Calculated properties

According to ωB97X-D3(BJ), the transition state for the gas-phase ligand-exchange reaction SiH2ICH2CH3 + Zn(C2H5)2 → SiH2(CH2CH3)2 + Zn(C2H5)I (singlet path) has a distance between the Zn and I atoms of the bond being made of 2.73 angstrom and a Mayer bond order of the forming Zn-I bond of 0.43.